DFT results

r2SCAN+D3(BJ) run on Au₂CuSn₃ (P6₃22), (112̄0)-oriented surface, 3.7 Å thick finished: theoretical energy band gap = 0.00 eV
TPSS run on HRhS₂ (Pmn2₁), two-dimensional structure, 1 layer thick finished: theoretical energy band gap = 0.80 eV
hybrid DFT (HSE06) run on Mg3Y2Au4, (10-10) film, about 8 Å thick (on the ordered crystal's own axes), with Pd for the outermost Au finished: theoretical energy band gap = 0.00 eV
AM05 run on Zr₂Ge, (101) thin film, thickness of about 10 Å, with substitution of the outermost Ge by Al finished: theoretical energy band gap = 0.00 eV